Calculated properties

At the PBEsol+DMFT level, infinite-layer BaCuO₂ shows a maximum long-time d-shell magnetic moment in the paramagnetic phase of 0.098 μ_B and a largest instantaneous d-electron local moment of 0.673 μ_B.
According to PBEsol+DMFT, B₄La₂MnTi₃ (space group C222) has a maximum long-time d-shell magnetic moment in the paramagnetic phase of 0.611 μ_B, a largest instantaneous d-electron local moment of 2.048 μ_B and a quasiparticle mass renormalisation of 1.226.
According to PBEsol+DMFT, substitutional oxygen on the carbon site (O_C) in CCoY (space group P4₂/mmc) (1 in 8) has a maximum long-time d-shell magnetic moment in the paramagnetic phase of 0.928 μ_B and a largest instantaneous d-electron local moment of 1.605 μ_B.
According to PBEsol+DMFT, L21 AlCo₂Nb has a maximum long-time d-shell magnetic moment in the paramagnetic phase of 0.575 μ_B and a largest instantaneous d-electron local moment of 1.708 μ_B.
According to PBEsol+DMFT, an InIr₂Nb₂(100) slab (space group P4/mbm) (3.8 Å film) has a maximum long-time d-shell magnetic moment in the paramagnetic phase of 0.191 μ_B, a largest instantaneous d-electron local moment of 1.733 μ_B and a quasiparticle mass renormalisation of 1.103.
At the PBEsol+DMFT level, full-Heusler Fe₂SiZr shows a maximum long-time d-shell magnetic moment in the paramagnetic phase of 0.000 μ_B and a largest instantaneous d-electron local moment of 1.611 μ_B.
At the PBEsol+DMFT level, Sn substituting for Si in Sr3VSi2O8 (space group P-3m1) (1 in 6) shows a maximum long-time d-shell magnetic moment in the paramagnetic phase of 2.919 μ_B and a largest instantaneous d-electron local moment of 2.995 μ_B.
At the PBEsol+DMFT level, a neutral oxygen vacancy (V_O) (4-fold site) in BaCoO₈Se₂ (space group R3̄) (36-atom cell) shows a maximum long-time d-shell magnetic moment in the paramagnetic phase of 2.869 μ_B and a largest instantaneous d-electron local moment of 2.896 μ_B.
At the PBEsol+DMFT level, a Hf₂N₂Ti(001) slab (space group C2/m) (5.6 Å film) shows a maximum long-time d-shell magnetic moment in the paramagnetic phase of 0.220 μ_B, a largest instantaneous d-electron local moment of 1.510 μ_B and a quasiparticle mass renormalisation of 1.150.
At the PBEsol+DMFT level, substitutional silicon on the antimony site (Si_Sb) in A15 SbV₃ (1 in 8) shows a maximum long-time d-shell magnetic moment in the paramagnetic phase of 0.162 μ_B and a largest instantaneous d-electron local moment of 1.913 μ_B.
At the PBEsol+DMFT level, ZrTiAs (space group I4/mmm) shows a maximum long-time d-shell magnetic moment in the paramagnetic phase of 0.201 μ_B, a largest instantaneous d-electron local moment of 1.644 μ_B and a quasiparticle mass renormalisation of 1.196.
According to PBEsol+DMFT, a CrLiSe₂(112̄0) slab (space group R3̄m) (7.3 Å film) has a maximum long-time d-shell magnetic moment in the paramagnetic phase of 3.288 μ_B and a largest instantaneous d-electron local moment of 3.493 μ_B.
According to PBEsol+DMFT, substitutional lutetium on the calcium site (Lu_Ca) in infinite-layer CaCuO₂ (1 in 8) has a maximum long-time d-shell magnetic moment in the paramagnetic phase of 0.135 μ_B and a largest instantaneous d-electron local moment of 0.723 μ_B.
At the PBEsol+DMFT level, the (10-10) surface of Ti6N2O (space group P-31m) (8.9 Å film) shows a maximum long-time d-shell magnetic moment in the paramagnetic phase of 0.277 μ_B, a largest instantaneous d-electron local moment of 1.601 μ_B and a quasiparticle mass renormalisation of 1.269.
At the PBEsol+DMFT level, a Bi₂Ti(101) slab (space group I4/mcm) (4.5 Å film) shows a maximum long-time d-shell magnetic moment in the paramagnetic phase of 0.428 μ_B, a largest instantaneous d-electron local moment of 1.679 μ_B and a quasiparticle mass renormalisation of 1.332.
According to PBEsol+DMFT, an AlCoLiTa(110) slab (space group F4̄3m) (4.2 Å film) has a maximum long-time d-shell magnetic moment in the paramagnetic phase of 0.234 μ_B, a largest instantaneous d-electron local moment of 1.432 μ_B and a quasiparticle mass renormalisation of 1.135.
According to PBEsol+DMFT, Heusler Co₂SiTi has a maximum long-time d-shell magnetic moment in the paramagnetic phase of 0.455 μ_B, a largest instantaneous d-electron local moment of 1.423 μ_B and a quasiparticle mass renormalisation of 1.812.
According to PBEsol+DMFT, a neutral Co vacancy (6-fold site) in GdCo4B (space group P6/mmm) (36-atom cell) has a maximum long-time d-shell magnetic moment in the paramagnetic phase of 0.980 μ_B and a largest instantaneous d-electron local moment of 1.644 μ_B.
At the PBEsol+DMFT level, Cu substituting for Fe (next to 6 Fe, 5 Mn and 3 Ni) in Mn3Fe3Ni (space group R3m) (1 in 12) shows a maximum long-time d-shell magnetic moment in the paramagnetic phase of 1.840 μ_B and a largest instantaneous d-electron local moment of 2.664 μ_B.
According to PBEsol+DMFT, CrMnRh₆ (space group P6̄m2) has a maximum long-time d-shell magnetic moment in the paramagnetic phase of 3.392 μ_B and a largest instantaneous d-electron local moment of 3.631 μ_B.
According to PBEsol+DMFT, substitutional lead on the tin site (Pb_Sn) in O₂SnV (space group R3̄m) (14.3% Pb) has a maximum long-time d-shell magnetic moment in the paramagnetic phase of 1.957 μ_B and a largest instantaneous d-electron local moment of 2.164 μ_B.
At the PBEsol+DMFT level, Co₄NiPt₅ (space group P4/mmm) shows a maximum long-time d-shell magnetic moment in the paramagnetic phase of 1.445 μ_B and a largest instantaneous d-electron local moment of 1.870 μ_B.
At the PBEsol+DMFT level, a neutral gallium vacancy (V_Ga) in GaMnSi (space group I4/mmm) (30-atom cell) shows a maximum long-time d-shell magnetic moment in the paramagnetic phase of 0.366 μ_B and a largest instantaneous d-electron local moment of 1.867 μ_B.
At the PBEsol+DMFT level, an Al₅Ti(010) slab (space group C2/m) (4.3 Å film) shows a maximum long-time d-shell magnetic moment in the paramagnetic phase of 0.139 μ_B, a largest instantaneous d-electron local moment of 1.649 μ_B and a quasiparticle mass renormalisation of 1.090.